DFT (r2SCAN) predicts that a neutral strontium monovacancy (V_Sr) in tetragonal Ga1 O6 Sb1 Sr2 in P4/mbm (40 atoms/cell) has a max. atomic spin moment ms of 0.257 μ_B.
DFT (PBEsol) gives orthorhombic O2 V1 in Pnma a max. atomic spin moment ms of 1.030 μ_B.